First-principles data

Compound & Symmetry & System & Theory & Result \\
\hline
MnO$_{21}$P$_{6}$Si$_{2}$ & P2$_{1}$/c & - & r2SCAN+U & bulk modulus K 80 GPa \\
Ac$_{4}$ClO$_{8}$PSi$_{2}$ & P2$_{1}$/m & - & G0W0@r2SCAN & computed G0W0 band gap 3.65 eV \\
Cs$_{6}$F$_{34}$NbO$_{2}$Ta$_{5}$ & P1 & - & r2SCAN+rVV10 & V/N 17.4 A^3/atom \\
Ni$_{2}$P$_{4}$Rb & I4/mmm & (1 0 1)-oriented surface, non-spin-polarized & PBEsol & γ$_{surf}$ 0.65 J m-2 \\